Calculated properties

Calculations on Na₂InVCl₆ (sodium indium vanadium chloride) (P1) with r2SCAN+U+rVV10 yield a conduction-band effective mass of 5.30 m₀.

Calculations on Ba₄Pt₂Br (barium platinum bromide) (R3̄m) with r2SCAN+rVV10 yield an avg. Bader vol. (Ba) of 36.7 Å³, an avg. Bader vol. (Pt) of 41.9 Å³ and an avg. Bader vol. (Br) of 42.3 Å³.